Relaxed structures from a DFT study of interstitial O near the interface of Hf0.5Zr0.5O2/SiO2 on Si(001)

They can include metastable forms and reference structures, such as a clean host or a free molecule. Learned potentials proposed many of the starting structures, and made any amorphous part.

A periodic cell (H4Hf17O131Si122Zr16), relaxed in r2SCAN:
290
Lattice="10.8885 0 0 0 10.8885 0 1.0861 -0.355 38.0228" pbc="T T T"
O 2.85 2.753 0.157
O 8.316 8.133 0.193
Si 4.03 3.878 0.298
Si 9.458 9.291 0.257
Si 1.587 1.758 0.437
Si 2.003 7.073 0.388
Si 4.103 9.411 0.42
Si 7.195 6.994 0.494
Si 7.507 1.817 0.57
Si 9.181 3.598 0.606
Si 0.239 8.174 1.544
Si 2.826 0.074 1.619
Si 8.486 0.042 1.715
Si 5.675 2.803 1.658
Si 3.029 5.487 1.73
Si 5.633 8.22 1.746
Si 8.306 5.407 1.793
Si 0.098 2.792 1.867
Si 4.272 1.4 2.981
Si 9.783 6.817 2.997
Si 1.53 9.553 3.002
Si 7.036 9.596 3.049
Si 1.561 4.183 3.08
Si 4.346 6.828 3.134
Si 9.783 1.315 3.2
Si 6.929 4.126 3.161
Si 5.631 0.049 4.387
Si 8.349 2.728 4.444
Si 2.93 2.761 4.381
Si 0.214 5.516 4.445
Si 2.913 8.212 4.39
Si 8.405 8.188 4.371
Si 0.259 -0.03 4.498
Si 5.649 5.489 4.538
Si 1.609 1.394 5.793
Si 6.982 1.385 5.787
Si 4.254 4.103 5.806
Si 9.735 4.113 5.779
Si 1.57 6.869 5.787
Si 7.061 6.858 5.809
Si 9.737 9.519 5.799
Si 4.287 9.564 5.767
Si 8.364 0.019 7.117
Si 0.217 2.75 7.136
Si 5.639 2.752 7.144
Si 2.913 5.494 7.138
Si 5.664 8.212 7.142
Si 2.955 0.039 7.165
Si 8.396 5.471 7.168
Si 0.208 8.182 7.169
Si 4.319 1.399 8.53
Si 9.72 1.382 8.481
Si 1.566 4.136 8.496
Si 7.003 4.104 8.504
Si 4.298 6.83 8.498
Si 9.749 6.828 8.543
Si 1.574 9.55 8.506
Si 7.031 9.568 8.508
Si 11.06 0.001 9.836
Si 2.959 2.805 9.842
Si 5.698 0.044 9.876
Si 8.352 2.727 9.858
Si 5.652 5.467 9.868
Si 11.103 5.463 9.892
Si 2.955 8.2 9.864
Si 8.372 8.2 9.883
Si 1.568 1.401 11.08
Si 9.69 4.104 11.203
Si 1.59 6.84 11.227
Si 6.995 6.839 11.229
Si 4.359 9.553 11.207
Si 7.032 1.377 11.295
Si 4.321 4.124 11.279
Si 9.71 9.558 11.275
Si 2.973 0.106 12.409
Si 11.067 2.675 12.442
Si 2.971 5.532 12.615
Si 8.347 5.486 12.58
Si 5.687 8.199 12.644
Si 11.114 8.194 12.587
Si 8.334 -0.019 12.708
Si 5.682 2.747 12.665
Si 1.536 4.058 13.722
Si 1.676 9.626 13.754
Si 4.286 1.328 13.941
Si 9.793 1.344 13.938
Si 9.739 6.837 13.944
Si 7.021 4.144 14.028
Si 4.263 6.929 14.061
Si 7.007 9.501 14.17
Si 2.631 2.532 15.075
Si 10.947 5.205 15.082
Si 0.566 0.2 15.176
Si 8.735 2.996 15.187
Si 3.285 8.784 15.226
Si 5.86 5.775 15.328
Si 5.097 10.416 15.254
Si 8.245 7.864 15.477
O 1.575 1.407 15.625
O 9.852 4.107 15.688
O 7.064 6.782 15.784
H 0.85 5.835 16.163
O 3.071 3.347 16.411
O 8.162 2.227 16.509
O 11.206 10.256 16.573
H 5.367 -0.038 16.656
O 5.134 5.399 16.738
O 2.49 8.646 16.687
O 8.914 8.119 16.965
Si 1.291 9.363 17.537
Si 7.87 2.727 18.018
Si 2.593 3.397 17.956
O 6.475 3.548 17.963
O 10.028 5.929 17.989
O 1.069 3.995 18.063
Si 5.314 4.657 18.153
Si 9.791 7.519 18.204
O 11.232 8.253 18.233
O 9.234 3.484 18.506
O 2.664 1.91 18.561
Si 10.507 4.511 18.637
O 3.822 4.22 18.651
O 1.987 10.261 18.689
O 7.508 1.472 18.94
O 5.927 5.602 19.319
Si 2.075 0.763 19.517
O 9.02 7.754 19.64
O 0.573 1.251 19.909
O 6.677 10.074 19.974
Si 7.558 0.537 20.241
O 10.749 4.758 20.21
O 9.143 0.219 20.466
Si 6.391 5.209 20.825
O 2.96 0.59 20.853
Si 10.402 1.005 21.08
O 7.842 4.554 21.064
Si 9.229 8.003 21.236
Hf 6.026 8.814 21.323
O 5.315 4.15 21.461
O 6.393 6.677 21.539
O 7.093 1.247 21.608
O 10.428 8.939 21.585
O 3.302 5.748 21.71
Zr 9.734 4.454 21.817
O 10.042 2.394 21.903
O 4.186 8.232 21.947
O 9.358 6.596 22.091
O 7.889 8.599 22.052
O 2.868 3.142 22.18
Si 3.926 4.348 22.233
O 1.595 7.668 22.215
O 11.054 0.269 22.374
Si 3.067 7.167 22.432
O 5.404 10.309 22.557
Hf 3.183 1.032 22.758
O 11.322 4.765 23.155
Zr 0.729 9.219 23.163
O 2.622 9.983 23.32
Zr 7.616 6.64 23.379
Hf 6.594 0.898 23.49
O 4.898 1.952 23.573
O 1.637 1.78 23.767
O 6.483 4.999 23.841
O 3.876 4.558 23.898
Hf 10.459 1.53 23.987
O 8.439 1.981 24.031
O 8.888 4.879 23.963
O 3.402 7.164 24.09
O 5.927 7.607 24.13
Hf 1.872 3.8 24.193
Zr 4.493 9.203 24.169
Zr 10.499 6.015 24.739
O 11.527 7.84 24.741
O 8.814 7.464 24.815
O 6.396 10.166 24.81
O 10.623 10.617 24.817
Hf 5.069 5.907 25.037
Zr 7.555 3.653 25.093
O 3.86 0.277 25.154
O 11.018 3.039 25.302
O 6.605 1.698 25.549
O 1.454 5.459 25.458
Zr 4.528 2.241 25.774
O 2.694 3.013 25.948
O 5.604 4.009 25.989
O 3.703 8.733 26.034
Hf 2.193 7.292 26.087
O 6.858 6.137 26.317
Zr 7 -0.069 26.637
O 9.865 5.939 26.629
O 3.829 6.032 26.588
O 8.65 9.673 26.717
Hf 8.426 7.497 26.812
Hf 10.605 10.392 26.872
O 1.531 0.739 26.952
O 8.017 3.695 27.004
O 1.347 9.102 26.971
Zr 3.154 10.442 27.006
O 9.944 1.409 27.131
Hf 0.96 2.675 27.216
O 6.31 8.26 27.286
O 4.649 1.08 27.461
O 5.718 9.581 27.674
Zr 6.552 4.919 28.008
O 1.922 6.821 28.107
O 10.066 7.865 28.084
O 7.278 1.148 28.25
O 10.424 3.883 28.268
O 2.256 3.73 28.395
Hf 8.909 2.478 28.49
O 4.921 3.739 28.574
Zr 3.427 5.426 28.589
O 8.119 6.142 28.615
Hf 10.047 5.828 28.833
O 5.237 6.41 28.988
O 2.908 9.651 28.977
O 10.657 10.289 28.956
Zr 0.912 8.483 29.072
Zr 5.594 1.86 29.316
Hf 5.647 8.409 29.428
O 0.885 1.85 29.455
O 7.321 3.452 29.497
O 5.412 -0.255 29.974
O 3.675 1.539 29.989
O 11.13 6.916 30.219
Hf 2.31 2.974 30.302
O 7.318 8.329 30.333
O 9.249 1.843 30.383
O 2.848 5.103 30.46
Zr 10.885 0.465 30.694
Hf 3.578 10.422 30.671
O 9.567 4.668 30.806
O 4.402 8.484 30.995
O 0.979 9.362 30.99
O 5.83 2.543 31.361
Zr 7.917 3.245 31.51
O 1.948 0.872 31.738
O 1.03 3.686 31.782
Si 7.693 8.452 31.909
Si 10.562 4.521 32.06
O 9.165 7.896 32.136
O 3.483 3.392 32.166
O 7.088 4.962 32.157
Hf 11.156 7.876 32.22
O 9.879 0.097 32.414
O 2.388 7.229 32.363
O 7.458 9.977 32.369
Si 4.815 2.627 32.627
Zr 2.498 5.192 32.575
O 11.197 5.837 32.736
O 7.795 1.712 32.75
O 6.526 7.613 32.758
O 3.219 9.861 32.828
Si 8.392 0.245 33.03
O 4.249 1.148 33.024
O 4.742 5.98 33.05
Hf 4.056 7.968 33.047
Si 2.743 0.495 33.131
O 9.732 3.619 33.164
Si 6.391 5.984 33.158
O 5.422 3.353 33.956
O 11.166 8.736 34.006
O 1.911 0.79 34.446
O 2.428 5.232 34.536
O 7.182 5.893 34.583
O 8.215 0.062 34.651
Si 9.96 3.457 34.823
O 3.414 7.649 34.916
O 11.49 2.909 35.163
O 8.775 2.514 35.347
O 9.252 7.49 35.324
O 3.465 2.576 35.437
O 9.611 4.928 35.383
Si 10.743 8.168 35.447
Si 5.095 2.83 35.48
Si 2.439 6.497 35.547
O 6.176 1.598 35.628
Si 1.937 1.987 35.552
Si 8.472 6.09 35.56
Si 7.786 1.255 35.655
O 11.818 7.021 35.827
O 5.43 3.841 36.717
O 10.795 9.26 36.682
O 1.845 1.308 37.02
O 2.862 5.923 37.008
O 7.847 6.033 37.059
O 8.141 0.802 37.156
H 5.836 9.626 37.231
H 10.761 3.666 37.303
O 4.107 7.919 37.971

A periodic cell (H4Hf17O131Si122Zr16), relaxed in r2SCAN:
290
Lattice="10.8885 0 0 0 10.8885 0 1.0861 -0.355 38.0228" pbc="T T T"
O 2.85 2.744 0.147
O 8.315 8.118 0.217
Si 4.028 3.872 0.285
Si 9.452 9.28 0.277
Si 1.592 1.741 0.422
Si 2.006 7.062 0.394
Si 4.108 9.398 0.416
Si 7.201 6.972 0.514
Si 7.508 1.807 0.573
Si 9.184 3.588 0.602
Si 0.243 8.165 1.548
Si 2.833 0.065 1.612
Si 8.484 0.035 1.724
Si 5.675 2.8 1.65
Si 3.034 5.477 1.729
Si 5.635 8.208 1.747
Si 8.319 5.392 1.806
Si 0.103 2.778 1.854
Si 4.276 1.394 2.973
Si 9.791 6.808 3.001
Si 1.536 9.547 2.998
Si 7.035 9.587 3.05
Si 1.563 4.171 3.071
Si 4.348 6.818 3.134
Si 9.789 1.31 3.197
Si 6.931 4.115 3.161
Si 5.633 0.044 4.382
Si 8.354 2.721 4.441
Si 2.933 2.754 4.373
Si 0.222 5.506 4.441
Si 2.917 8.206 4.385
Si 8.409 8.182 4.368
Si 0.265 -0.035 4.492
Si 5.654 5.483 4.535
Si 1.614 1.39 5.786
Si 6.986 1.378 5.78
Si 4.256 4.097 5.797
Si 9.739 4.108 5.773
Si 1.575 6.863 5.781
Si 7.065 6.853 5.804
Si 9.742 9.515 5.791
Si 4.29 9.56 5.761
Si 8.371 0.015 7.109
Si 0.222 2.747 7.128
Si 5.642 2.747 7.133
Si 2.919 5.491 7.13
Si 5.669 8.21 7.133
Si 2.958 0.036 7.156
Si 8.401 5.468 7.16
Si 0.213 8.178 7.159
Si 4.323 1.396 8.519
Si 9.724 1.381 8.471
Si 1.571 4.135 8.484
Si 7.004 4.102 8.491
Si 4.303 6.828 8.489
Si 9.753 6.827 8.532
Si 1.577 9.547 8.494
Si 7.038 9.565 8.497
Si 11.064 -0.001 9.823
Si 8.352 2.729 9.843
Si 2.966 2.806 9.826
Si 5.706 0.043 9.862
Si 5.659 5.467 9.857
Si 11.11 5.465 9.877
Si 2.96 8.201 9.851
Si 8.377 8.197 9.871
Si 1.572 1.403 11.06
Si 9.688 4.111 11.182
Si 1.594 6.843 11.212
Si 7.001 6.838 11.218
Si 4.369 9.553 11.192
Si 7.036 1.379 11.28
Si 4.327 4.124 11.264
Si 9.713 9.558 11.261
Si 2.986 0.115 12.383
Si 11.062 2.678 12.41
Si 2.977 5.535 12.595
Si 8.356 5.491 12.573
Si 5.694 8.197 12.632
Si 11.118 8.196 12.573
Si 8.337 -0.018 12.691
Si 5.69 2.752 12.65
Si 1.525 4.067 13.681
Si 1.69 9.633 13.717
Si 4.29 1.337 13.924
Si 9.795 1.351 13.911
Si 9.743 6.848 13.942
Si 7.033 4.142 14.018
Si 4.273 6.922 14.047
Si 7.011 9.506 14.157
Si 2.624 2.551 15.032
Si 0.576 0.212 15.128
Si 10.951 5.208 15.065
Si 8.745 2.993 15.181
Si 3.296 8.784 15.186
Si 5.099 10.423 15.234
Si 5.875 5.771 15.317
Si 8.246 7.878 15.476
O 1.578 1.419 15.596
O 9.861 4.107 15.675
O 7.069 6.789 15.772
H 0.859 5.832 16.145
O 3.046 3.424 16.34
O 8.186 2.218 16.507
O 11.195 10.246 16.509
H 5.363 -0.041 16.64
O 2.493 8.64 16.642
O 5.172 5.376 16.733
O 8.892 8.141 16.977
Si 1.286 9.36 17.471
Si 2.578 3.438 17.888
Si 7.894 2.714 18.018
O 6.466 3.484 17.967
O 1.068 4.047 18.038
O 10.008 5.951 17.982
Si 5.329 4.619 18.14
Si 9.795 7.542 18.197
O 11.246 8.252 18.186
O 2.616 1.921 18.411
O 9.236 3.514 18.489
O 3.823 4.206 18.62
Si 10.504 4.54 18.627
O 1.961 10.276 18.615
O 7.606 1.466 18.971
O 5.947 5.551 19.314
Si 2.04 0.798 19.392
O 9.092 7.803 19.664
O 11.431 1.295 19.818
O 6.735 10.101 20.003
O 10.751 4.777 20.199
Si 7.584 0.578 20.308
O 9.161 0.256 20.618
O 2.966 0.659 20.7
Si 6.398 5.177 20.829
Si 10.475 1.051 21.081
O 7.853 4.546 21.093
Si 9.274 8.02 21.268
Hf 6.075 8.762 21.271
O 5.301 4.152 21.485
O 6.381 6.653 21.52
O 7.046 1.317 21.631
O 10.402 9.017 21.704
Zr 9.763 4.488 21.832
O 3.355 5.844 21.783
O 10.112 2.425 21.932
O 4.217 8.307 21.986
O 7.906 8.553 22.048
O 2.819 3.245 22.145
O 9.404 6.605 22.096
O 1.624 7.748 22.221
O 11.312 0.368 22.304
Si 3.92 4.407 22.255
Si 3.09 7.263 22.487
Hf 2.992 1.129 22.603
O 5.696 10.156 22.629
O 11.339 4.852 23.167
Zr 0.776 9.289 23.201
O 2.707 10.075 23.286
Zr 7.606 6.643 23.364
Hf 6.623 0.893 23.537
O 4.744 1.718 23.502
O 1.639 1.902 23.828
O 3.885 4.577 23.923
O 8.879 4.876 23.927
O 6.468 5.023 23.892
Hf 10.482 1.596 23.999
O 8.466 1.954 24.026
O 5.927 7.62 24.123
Zr 4.556 9.302 24.132
Hf 1.868 3.886 24.234
O 3.377 7.317 24.18
O 11.515 7.863 24.746
O 10.736 -0.22 24.761
Zr 10.436 6.052 24.75
O 8.775 7.453 24.808
O 6.274 10.225 25.009
Zr 7.53 3.633 25.086
Hf 5.086 5.956 25.107
O 3.746 0.194 25.322
O 10.979 3.125 25.297
O 6.494 1.84 25.392
O 1.396 5.502 25.526
Zr 4.483 2.214 25.706
O 2.679 3.088 25.971
O 5.586 4.072 26.065
Hf 2.145 7.266 26.129
O 4.009 8.639 26.211
O 6.735 6.324 26.397
O 8.675 9.789 26.482
O 3.741 6.007 26.587
O 9.845 5.957 26.645
Hf 8.419 7.568 26.849
Hf 10.556 10.455 26.84
O 1.39 9.154 26.924
O 1.471 0.841 27.012
O 8.012 3.741 26.982
Zr 6.786 10.457 26.957
O 9.939 1.473 27.074
Zr 3.036 10.511 27.103
Hf 0.925 2.753 27.217
O 4.738 9.22 27.345
O 4.637 1.188 27.449
O 7.05 8.705 27.915
Zr 6.527 4.942 27.974
O 10.056 7.903 28.07
O 7.263 1.133 28.158
O 1.903 6.879 28.153
O 10.385 3.894 28.287
O 2.234 3.748 28.433
Hf 8.874 2.466 28.453
O 4.894 3.786 28.619
Zr 3.384 5.442 28.617
O 8.098 6.128 28.625
Hf 10.009 5.827 28.843
O 5.22 6.427 28.909
O 10.589 10.332 28.916
Zr 11.706 8.524 29.123
O 2.625 9.796 29.147
Zr 5.588 1.949 29.221
O 0.865 1.871 29.486
O 7.292 3.441 29.462
Hf 5.767 8.312 29.453
O 5.405 10.452 29.567
O 3.753 1.523 30.014
O 11.056 6.914 30.241
Hf 2.321 2.934 30.322
O 9.191 1.832 30.351
O 2.866 5.09 30.49
O 7.295 8.079 30.564
Hf 3.679 10.399 30.65
Zr 10.847 0.468 30.694
O 9.542 4.642 30.823
O 4.463 8.514 31.025
O 11.609 9.348 31.042
O 5.822 2.534 31.329
Zr 7.887 3.243 31.501
O 1.951 0.843 31.695
O 1.027 3.66 31.776
Si 10.552 4.48 32.064
Si 7.652 8.382 32.096
O 3.466 3.352 32.191
O 7.056 4.966 32.178
Hf 11.095 7.834 32.28
O 9.851 0.157 32.436
O 2.37 7.21 32.355
O 9.113 7.824 32.383
O 7.44 9.957 32.389
Si 4.815 2.59 32.606
Zr 2.488 5.171 32.594
O 7.74 1.71 32.748
O 11.19 5.788 32.752
O 3.185 9.826 32.803
Si 8.36 0.253 33.037
O 4.262 1.089 32.96
O 6.452 7.612 32.974
Si 2.733 0.465 33.09
O 4.7 5.933 33.07
Hf 4.036 7.948 33.063
O 9.723 3.576 33.167
Si 6.349 5.939 33.229
O 5.424 3.306 33.942
O 11.176 8.714 34.054
O 1.92 0.778 34.413
O 2.398 5.214 34.557
O 7.169 5.798 34.634
O 8.189 0.054 34.656
Si 9.956 3.425 34.824
O 3.386 7.632 34.928
O 11.484 2.874 35.162
O 8.764 2.496 35.359
O 3.463 2.554 35.421
O 9.623 4.899 35.388
O 9.238 7.455 35.364
Si 1.938 1.959 35.535
Si 5.089 2.81 35.473
Si 10.729 8.143 35.483
O 6.164 1.579 35.648
Si 8.471 6.044 35.586
Si 2.418 6.477 35.566
Si 7.774 1.239 35.669
O 11.801 6.997 35.878
O 5.42 3.835 36.702
O 10.778 9.249 36.704
O 1.856 1.275 37.003
O 2.866 5.903 37.021
O 7.86 5.985 37.091
O 8.137 0.781 37.167
H 5.842 9.608 37.225
H 10.76 3.661 37.3
O 4.108 7.908 37.972

A periodic cell (H4Hf17O131Si122Zr16, charge -1, net moment 1 μB), relaxed in r2SCAN:
290
Lattice="10.8885 0 0 0 10.8885 0 1.0861 -0.355 38.0228" pbc="T T T"
O 2.906 2.74 0.235
Si 9.498 9.252 0.22
Si 4.095 3.854 0.279
O 8.351 8.105 0.262
Si 1.639 1.736 0.426
Si 2.031 7.022 0.368
Si 4.141 9.372 0.415
Si 7.563 1.771 0.496
Si 7.226 6.958 0.49
Si 9.23 3.57 0.594
Si 0.276 8.138 1.548
Si 2.869 0.041 1.624
Si 5.736 2.755 1.641
Si 8.526 0.011 1.7
Si 3.072 5.452 1.736
Si 8.343 5.366 1.8
Si 5.669 8.189 1.759
Si 0.134 2.755 1.873
Si 4.319 1.369 2.971
Si 9.817 6.784 2.993
Si 1.561 9.522 3
Si 7.077 9.57 3.041
Si 1.6 4.148 3.075
Si 4.373 6.8 3.138
Si 9.81 1.283 3.196
Si 6.965 4.083 3.158
Si 5.669 0.019 4.394
Si 2.968 2.725 4.387
Si 2.941 8.183 4.404
Si 8.437 8.156 4.378
Si 8.382 2.694 4.459
Si 5.677 5.449 4.539
Si 0.246 5.48 4.45
Si 0.285 10.824 4.503
Si 1.636 1.361 5.794
Si 7.012 1.353 5.798
Si 4.283 4.071 5.814
Si 9.767 4.082 5.787
Si 1.596 6.835 5.795
Si 7.086 6.823 5.809
Si 4.318 9.537 5.772
Si 9.765 9.486 5.807
Si 8.39 -0.016 7.137
Si 2.979 0.008 7.177
Si 0.245 2.716 7.152
Si 5.665 2.72 7.162
Si 8.42 5.439 7.18
Si 2.937 5.459 7.156
Si 0.232 8.148 7.185
Si 5.689 8.178 7.154
Si 4.335 1.372 8.543
Si 9.743 1.351 8.497
Si 1.587 4.102 8.514
Si 7.028 4.073 8.518
Si 4.319 6.8 8.511
Si 1.595 9.521 8.517
Si 7.051 9.535 8.524
Si 9.768 6.795 8.557
Si 5.713 0.017 9.894
Si 11.081 -0.031 9.861
Si 8.374 2.696 9.884
Si 2.975 2.771 9.872
Si 5.672 5.435 9.889
Si 11.118 5.426 9.914
Si 2.971 8.17 9.883
Si 8.39 8.164 9.905
Si 1.579 1.37 11.113
Si 9.708 4.069 11.235
Si 1.603 6.808 11.241
Si 7.012 6.803 11.249
Si 4.368 9.531 11.221
Si 7.044 1.351 11.315
Si 4.34 4.095 11.302
Si 9.726 9.525 11.294
Si 2.981 0.074 12.452
Si 11.081 2.64 12.495
Si 8.354 5.445 12.62
Si 2.985 5.507 12.636
Si 11.122 8.152 12.614
Si 8.345 -0.051 12.727
Si 5.699 2.723 12.701
Si 5.697 8.177 12.652
Si 1.555 4.042 13.755
Si 1.679 9.58 13.781
Si 4.296 1.308 13.975
Si 9.788 1.301 13.978
Si 9.74 6.803 13.974
Si 7.027 4.116 14.08
Si 4.273 6.923 14.063
Si 7.01 9.469 14.177
Si 2.635 2.512 15.129
Si 10.963 5.183 15.126
Si 0.562 0.144 15.22
Si 8.735 2.95 15.26
Si 3.297 8.765 15.268
Si 5.116 10.397 15.281
Si 5.844 5.767 15.366
Si 8.245 7.847 15.507
O 1.564 1.371 15.571
O 9.876 4.061 15.676
O 7.062 6.762 15.811
H 0.894 5.819 16.174
O 3.016 3.25 16.503
O 8.17 2.192 16.575
O 11.265 10.247 16.63
H 5.411 -0.065 16.677
O 5.012 5.422 16.71
O 2.523 8.632 16.718
O 8.938 8.188 16.94
Si 1.35 9.362 17.625
O 6.428 3.613 17.805
O 9.989 5.972 17.856
Si 7.804 2.784 18.064
Si 2.496 3.364 18.053
O 0.996 4.025 18.057
Si 5.237 4.664 18.136
Si 9.795 7.549 18.204
O 11.261 8.241 18.24
O 9.159 3.582 18.485
Si 10.443 4.6 18.644
O 2.468 1.918 18.725
O 3.767 4.194 18.659
O 2.097 10.242 18.738
O 7.341 1.614 19.031
O 5.862 5.624 19.257
O 9.011 7.784 19.602
Si 2.067 0.686 19.712
O 6.482 10.168 19.955
O 11.432 0.892 20.16
O 10.684 4.994 20.159
Si 7.422 0.584 20.283
O 8.992 0.185 20.364
Si 6.286 5.301 20.804
O 3.03 0.603 20.982
O 7.747 4.702 21.047
Si 10.169 0.977 21.157
Si 9.22 8.099 21.206
Hf 5.909 8.9 21.345
O 9.818 2.532 21.413
O 5.204 4.239 21.415
O 6.255 6.787 21.451
O 10.41 9.082 21.474
O 7.048 1.242 21.691
O 3.177 5.797 21.686
Zr 9.669 4.453 21.767
O 4.047 8.301 21.856
O 7.837 8.663 21.958
O 9.371 6.709 22.081
Si 3.842 4.423 22.247
O 1.458 7.72 22.216
O 2.826 3.167 22.253
Si 2.938 7.235 22.385
O 10.488 0.4 22.645
O 5.328 10.362 22.613
Hf 3.172 1.115 22.94
O 11.243 4.695 23.092
Zr 11.49 9.334 23.171
Zr 7.563 6.71 23.271
O 2.491 10.032 23.316
Hf 6.551 0.899 23.602
O 4.942 2.054 23.604
O 1.457 1.78 23.765
O 8.82 4.908 23.831
O 6.421 5.109 23.765
O 3.804 4.674 23.883
O 8.481 2.018 24.032
O 3.31 7.257 24.046
O 5.838 7.682 24.018
Zr 4.378 9.246 24.149
Hf 1.809 3.804 24.2
Hf 10.409 1.437 24.511
Zr 10.428 6.066 24.595
O 8.679 7.483 24.745
O 11.439 7.881 24.678
Zr 7.507 3.67 24.948
O 6.196 10.173 24.91
Hf 5.015 5.998 24.993
O 10.732 10.409 24.95
O 3.704 0.448 25.058
O 1.404 5.53 25.288
O 11.05 3.168 25.431
O 6.588 1.718 25.571
O 2.748 3.047 25.934
O 5.621 4.129 25.873
Zr 4.638 2.311 26.025
Hf 2.095 7.321 25.97
O 3.685 8.813 26.019
O 6.696 6.273 26.315
O 9.81 5.999 26.471
O 8.501 9.684 26.503
O 3.728 6.128 26.565
O 1.383 0.818 26.824
O 9.824 1.305 26.848
O 8.056 3.701 26.843
Hf 8.28 7.559 26.782
Zr 6.69 10.528 26.836
Zr 2.964 10.531 26.894
O 1.364 9.075 26.965
Hf 10.414 10.151 26.961
Hf 1.092 2.766 27.275
O 4.767 0.689 27.388
O 6.425 8.686 27.639
O 1.37 6.554 27.842
Zr 6.56 4.849 27.856
O 10.018 8.091 27.866
O 5.141 3.172 28.068
O 7.375 0.984 28.229
O 10.436 3.889 28.191
Hf 8.914 2.42 28.282
O 2.409 3.857 28.401
O 8.198 6.1 28.445
Hf 10.198 5.922 28.536
Zr 3.255 5.822 28.601
O 5.318 6.141 28.919
O 2.569 10.271 28.936
O 3.261 7.822 29.048
Zr 1.173 8.487 29.023
O 10.697 10.304 28.989
Zr 5.71 1.68 29.286
O 1.038 1.942 29.383
O 7.369 3.4 29.392
Hf 5.488 8.2 29.398
O 5.32 10.413 29.637
O 3.829 1.56 30.072
O 11.104 7.023 30.127
O 9.358 1.848 30.21
Hf 2.469 3.039 30.273
O 7.156 8.099 30.399
O 2.961 5.139 30.48
Zr 10.996 0.531 30.597
Hf 3.529 10.4 30.604
O 9.629 4.614 30.852
O 1.2 9.361 30.975
O 4.535 8.643 31.201
O 5.94 2.499 31.329
Zr 8.017 3.289 31.362
O 2.036 0.904 31.726
O 1.154 3.703 31.758
Si 7.689 8.429 31.874
Si 10.672 4.515 32.053
O 7.13 4.958 32.148
Hf 11.191 7.901 32.104
O 9.203 7.957 32.086
O 3.611 3.431 32.166
O 7.512 10.008 32.237
O 9.979 0.068 32.308
O 2.46 7.263 32.392
Zr 2.607 5.239 32.543
Si 4.922 2.619 32.585
O 7.978 1.757 32.653
O 11.29 5.871 32.669
Si 8.487 0.251 32.894
O 6.632 7.634 32.907
O 3.206 9.882 32.977
Si 2.808 0.534 33.122
O 4.326 1.172 33.06
O 4.797 6.011 33.067
Hf 4.102 8.04 33.09
O 9.915 3.636 33.23
Si 6.447 5.987 33.157
O 5.525 3.338 33.943
O 11.189 8.683 33.978
O 1.95 0.894 34.419
O 8.29 0.067 34.539
O 2.466 5.203 34.54
O 7.223 5.804 34.605
Si 10.067 3.472 34.85
O 3.456 7.636 35.01
O 11.586 2.969 35.292
O 8.902 2.486 35.372
Si 5.198 2.814 35.443
O 9.271 7.46 35.362
Si 10.779 8.116 35.399
O 3.572 2.575 35.505
O 9.66 4.907 35.479
Si 2.469 6.468 35.531
Si 7.894 1.231 35.574
O 6.286 1.593 35.631
Si 2.027 2.027 35.555
Si 8.501 6.051 35.559
O 11.844 6.987 35.862
O 5.519 3.806 36.728
O 10.816 9.216 36.667
O 1.929 1.292 37.021
O 2.867 5.865 37.023
O 8.23 0.737 37.097
O 7.86 6.017 37.077
H 5.873 9.586 37.229
H 10.858 3.689 37.334
O 4.145 7.873 38.011
